Crystal  Symmetry  Case  Method  Electron affinity [eV]
Ba₂SrO₃ (102)  Fddd, No. 70  BaSrO₂ termination above Ba₂O₂, from the bulk band edges  HSE06  0.24
Ca2CoSbO6  P21/c  (001) surface, ending in Ca2O2 over 2 O, from the bulk band edges  r²SCAN+U  2.68